{"compound": "Ga-site-doped GaN (P63mc, [Mn]/([Mn]+[Ga]) = 2.78%, N_Mn = 1.2×10²¹ cm⁻³)", "system": "periodic array of neutral dopants, at the undoped r2SCAN lattice, site symmetry 3m, no spin-orbit coupling", "method": "LAK on r2SCAN geometries", "remark": "not checked against measurements", "average energy of the majority-spin Mn d-derived valence-band level, referenced to the valence band maximum [eV]": -0.45, "bottom of the majority-spin Mn d level in the valence band (above the valence band edge) [eV]": -0.67, "top of the majority-spin manganese d level in the valence band, referenced to the valence band top [eV]": -0.27, "filling fraction of the majority-spin Mn d level lying in the VB [%]": 100, "share on Mn of the majority-spin Mn d level in the valence band [%]": 31}